Calculated properties

Calculations on a manganese atom occupying an aluminum lattice site (Mn_Al) in wurtzite AlN [P63mc, hexagonal] (net magnetization 3 μB (q = +1), 4 μB (q = 0)) with DD-r²SCAN (remark: such values missed their lab check) yield a vertical emission energy for radiative electron capture at charge state +1 of 4.17 eV, a vertical optical ionization energy, electron to the conduction band, initial charge state 0 of 5.76 eV, a vertical photoluminescence energy for hole capture at charge 0 of 0.88 eV and a vertical valence-band-to-defect transition energy, initial charge +1 of 2.47 eV.
With HISS, we obtain for a complex of a magnesium atom occupying an aluminum lattice site and hydrogen at an interstitial site (Mg_Al–H_i) in alpha-Al2O3 (spin-polarized, total moment 1 μB at charge state -1 and 0 μB at charge state -2, not the lowest-energy structure but a metastable one at charge state -1) (remark: one charge is never the lowest (negative U); the pair isn't bound at some charges; such values missed their lab check) a vertical emission energy for radiative electron capture at charge state -1 of 0.85 eV, a vertical optical ionization energy, electron to the conduction band, initial charge state -2 of 6.31 eV, a vertical photoluminescence energy for hole capture at charge -2 of 3.13 eV and a vertical valence-band-to-defect transition energy, initial charge -1 of 8.60 eV.
With DD-r²SCAN, we obtain for a lead atom occupying a magnesium lattice site (Pb_Mg) in Mg1 O1 [Fm-3m, cubic] (net magnetization 0 μB (q = +2), 1 μB (q = +1)) (remark: such values missed their lab check) a vertical emission energy for radiative electron capture at charge state +2 of 2.87 eV, a vertical optical ionization energy, electron to the conduction band, initial charge state +1 of 6.04 eV, a vertical photoluminescence energy for hole capture at charge +1 of 2.58 eV and a vertical valence-band-to-defect transition energy, initial charge +2 of 5.75 eV.
With HISS, we obtain for a complex of a carbon self-interstitial and a carbon self-interstitial (C_i–C_i) in 4H-SiC (net magnetization 1 μB (q = +1), 0 μB (q = 0)) (remark: such values missed their lab check) a vertical emission energy for radiative electron capture at charge state +1 of 2.22 eV, a vertical optical ionization energy, electron to the conduction band, initial charge state 0 of 3.33 eV, a vertical photoluminescence energy for hole capture at charge 0 of 0.35 eV and a vertical valence-band-to-defect transition energy, initial charge +1 of 1.46 eV.
Calculations on a nitrogen atom occupying an oxygen lattice site (N_O) in hexagonal La2O3 (spin-polarized, total moment 0 μB at charge state +7 and 1 μB at charge state +6, not the lowest-energy structure but a metastable one at charge state +6) with DFT-r2SCAN (remark: it has rearranged away from the named sites; one charge is never the lowest (negative U); an unsure charge correction; such energies were too low in their lab check) yield a vertical emission energy for radiative electron capture at charge state +7 of 0.34 eV and a vertical optical ionization energy, electron to the conduction band, initial charge state +6 of 2.37 eV.
With DFT-HSE06, we obtain for a complex of a substitutional oxygen atom and a carbon vacancy (O_C–v_C) in diamond (C) (net magnetization 1 μB (q = +1), 2 μB (q = 0)) (remark: may be a broken-symmetry spin state; such energies were too low in their lab check) a vertical emission energy for radiative electron capture at charge state +1 of 3.45 eV, a vertical optical ionization energy, electron to the conduction band, initial charge state 0 of 3.66 eV, a vertical photoluminescence energy for hole capture at charge 0 of 1.63 eV and a vertical valence-band-to-defect transition energy, initial charge +1 of 1.85 eV.
Calculations on Al on Si's site next to interstitial F in alpha-quartz SiO2 [P3221] (net spin 1 μB at charge -1 and 0 μB at charge -2) with DFT-r2SCAN (remark: it has rearranged away from the named sites; the pair isn't bound at some charges; such energies were too low in their lab check) yield a vertical emission energy for radiative electron capture at charge state -1 of 1.90 eV, a vertical optical ionization energy, electron to the conduction band, initial charge state -2 of 5.06 eV, a vertical photoluminescence energy for hole capture at charge -2 of 1.55 eV and a vertical valence-band-to-defect transition energy, initial charge -1 of 4.71 eV.
With HISS, we obtain for a complex of a nitrogen atom occupying an oxygen lattice site and a tantalum atom occupying a hafnium lattice site (N_O–Ta_Hf) in baddeleyite-type HfO2 (O site, CN = 3 (Hf), d_avg = 2.08 Å, M = 0 μB (q = +2), 1 μB (q = +1)) (remark: one charge is never the lowest (negative U); a lower electronic state was found; such values missed their lab check) a vertical emission energy for radiative electron capture at charge state +2 of 0.78 eV.
Calculations on a complex of a substitutional gold atom and vanadium at an interstitial site in diamond cubic Si [Fd-3m, cubic] (net magnetization 2 μB (q = +2), 1 μB (q = +1)) with DD-r²SCAN (remark: may be a broken-symmetry spin state; such values missed their lab check) yield a vertical emission energy for radiative electron capture at charge state +2 of 1.01 eV and a vertical valence-band-to-defect transition energy, initial charge +2 of 0.14 eV.
With DD-r²SCAN, we obtain for a ruthenium atom occupying an indium lattice site (Ru_In) in cubic In2O3 (In site, CN = 6 (O), d_avg = 2.18 Å, M = 3 μB (q = +2), 2 μB (q = +1)) (remark: the host also self-traps holes; such values missed their lab check) a vertical photoluminescence energy for hole capture at charge +1 of 1.03 eV and a vertical valence-band-to-defect transition energy, initial charge +2 of 2.55 eV.
Calculations on Ga on As's site next to interstitial H in zinc-blende GaAs [F-43m] (net spin 0 μB at charge +1 and 1 μB at charge 0) with HISS (remark: the spin is unsure; such values missed their lab check) yield a vertical emission energy for radiative electron capture at charge state +1 of 0.75 eV, a vertical optical ionization energy, electron to the conduction band, initial charge state 0 of 1.71 eV and a vertical valence-band-to-defect transition energy, initial charge +1 of 0.97 eV.
With DD-r²SCAN, we obtain for Co on Ga's site in β-Ga2O3 [C2/m] (on the Ga site with 6 O neighbours at a mean 2.00 Å, net spin 0 μB at charge 0 and 1 μB at charge -1, in a metastable form at charge -1) (remark: the spin is unsure; a lower electronic state was found; the host also self-traps holes; such values missed their lab check) a vertical photoluminescence energy for hole capture at charge -1 of 2.06 eV and a vertical valence-band-to-defect transition energy, initial charge 0 of 5.07 eV.
With DFT-r2SCAN, we obtain for a rhodium atom occupying an indium lattice site (Rh_In) in cubic InP [F-43m, cubic] (net magnetization 2 μB (q = 0), 3 μB (q = -1)) (remark: the spin is unsure; such energies were too low in their lab check) a vertical emission energy for radiative electron capture at charge state 0 of 0.19 eV, a vertical optical ionization energy, electron to the conduction band, initial charge state -1 of 0.48 eV, a vertical photoluminescence energy for hole capture at charge -1 of 0.54 eV and a vertical valence-band-to-defect transition energy, initial charge 0 of 0.84 eV.
Calculations on a gold atom occupying a zinc lattice site (Au_Zn) in wurtzite ZnO [P63mc, hexagonal] (net magnetization 1 μB (q = +2), 0 μB (q = +1)) with DD-r²SCAN (remark: such values missed their lab check) yield a vertical emission energy for radiative electron capture at charge state +2 of 2.14 eV and a vertical valence-band-to-defect transition energy, initial charge +2 of 1.21 eV.
With HISS, we obtain for a vacancy of O in ceria (CeO2) [Fm-3m] (net spin 0 μB at charge +2 and 1 μB at charge +1) (remark: such values missed their lab check) a vertical emission energy for radiative electron capture at charge state +2 of 0.29 eV, a vertical optical ionization energy, electron to the conduction band, initial charge state +1 of 2.27 eV, a vertical photoluminescence energy for hole capture at charge +1 of 2.01 eV and a vertical valence-band-to-defect transition energy, initial charge +2 of 3.99 eV.
Calculations on a complex of a beryllium atom occupying a gallium lattice site and a missing gallium atom (Be_Ga–v_Ga) in alpha-GaN (net magnetization 2 μB (q = -2), 1 μB (q = -3)) with DFT-HSE06 (remark: the pair isn't bound at some charges; such energies were too low in their lab check) yield a vertical emission energy for radiative electron capture at charge state -2 of 0.42 eV, a vertical optical ionization energy, electron to the conduction band, initial charge state -3 of 1.60 eV, a vertical photoluminescence energy for hole capture at charge -3 of 1.61 eV and a vertical valence-band-to-defect transition energy, initial charge -2 of 2.79 eV.
Calculations on B on Si's site next to C on Si's site in beta-Si3N4 [P63/m] (net spin 1 μB at charge 0 and 0 μB at charge -1, in a metastable form at charge 0) with DD-r²SCAN (remark: the pair isn't bound at some charges; such values missed their lab check) yield a vertical emission energy for radiative electron capture at charge state 0 of 4.53 eV, a vertical optical ionization energy, electron to the conduction band, initial charge state -1 of 6.39 eV, a vertical photoluminescence energy for hole capture at charge -1 of 0.56 eV and a vertical valence-band-to-defect transition energy, initial charge 0 of 2.42 eV.
Calculations on a substitutional palladium atom (Pd_Ge) in Ge-I (net magnetization 1 μB (q = +1), 0 μB (q = 0)) with DFT-HSE06 (remark: the spin is unsure; such energies were too low in their lab check) yield a vertical emission energy for radiative electron capture at charge state +1 of 0.65 eV and a vertical valence-band-to-defect transition energy, initial charge +1 of 0.14 eV.
With DD-r²SCAN, we obtain for a nitrogen atom occupying an oxygen lattice site (N_O) in anatase TiO2 (spin-polarized, total moment 1 μB at charge state +6 and 0 μB at charge state +5, not the lowest-energy structure but a metastable one at charge state +5) (remark: it has rearranged away from the named sites; one charge is never the lowest (negative U); an unsure charge correction; the host also self-traps holes; such values missed their lab check) a vertical photoluminescence energy for hole capture at charge +5 of 0.17 eV and a vertical valence-band-to-defect transition energy, initial charge +6 of 3.69 eV.
Calculations on carbon at an interstitial site (C_i) in monoclinic ZrO2 (spin-polarized, total moment 0 μB at charge state +4 and 1 μB at charge state +3, not the lowest-energy structure but a metastable one at charge state +4) with DFT-HSE06 (remark: one charge is never the lowest (negative U); the host also self-traps holes; such energies were too low in their lab check) yield a vertical photoluminescence energy for hole capture at charge +3 of 0.63 eV and a vertical valence-band-to-defect transition energy, initial charge +4 of 4.62 eV.
Calculations on a complex of a silicon atom occupying a hafnium lattice site and a missing oxygen atom (Si_Hf–v_O) in ordered Hf0.5Zr0.5O2 [Pc, monoclinic] (O site, 2 Hf + 1 Zr neighbours at a mean 2.11 Å, net moment 1 μB at charge +1 and 0 μB at charge 0, metastable form at charge +1) with DD-r²SCAN (remark: it has rearranged away from the named sites; one charge is never the lowest (negative U); such values missed their lab check) yield a vertical emission energy for radiative electron capture at charge state +1 of 1.60 eV and a vertical optical ionization energy, electron to the conduction band, initial charge state 0 of 4.58 eV.
Calculations on an yttrium atom occupying a germanium lattice site (Y_Ge) in tetragonal GeO2 (net magnetization 2 μB (q = +1), 1 μB (q = 0)) with DD-r²SCAN (remark: such values missed their lab check) yield a vertical emission energy for radiative electron capture at charge state +1 of 2.70 eV and a vertical valence-band-to-defect transition energy, initial charge +1 of 2.30 eV.
With HISS, we obtain for a zinc atom occupying a hafnium lattice site (Zn_Hf) in Hf1 O4 Si1 [I41/amd, tetragonal] (net magnetization 1 μB (q = +1), 0 μB (q = 0)) (remark: the same atoms are lower as another defect; such values missed their lab check) a vertical emission energy for radiative electron capture at charge state +1 of 5.51 eV and a vertical valence-band-to-defect transition energy, initial charge +1 of 2.70 eV.
Calculations on a complex of a lithium atom occupying a zinc lattice site and a tin atom occupying a gallium lattice site (Li_Zn–Sn_Ga) in Ga1 In1 O4 Zn1 [P2/m, monoclinic] (no cation disorder, net spin moment per supercell 1 μB in charge state +1 and 0 μB in charge state 0) with HISS (remark: such values missed their lab check) yield a vertical emission energy for radiative electron capture at charge state +1 of 1.87 eV and a vertical valence-band-to-defect transition energy, initial charge +1 of 2.17 eV.